{"compound": "Na2O2", "space_group": "P-62m", "system": "ion: Na, by: vacancy, directions: 1", "method": "a learned potential (on structures that it relaxed and DFT didn't)", "migration barrier for Na by vacancies along the easiest path, by a learned potential [eV]": 0.49}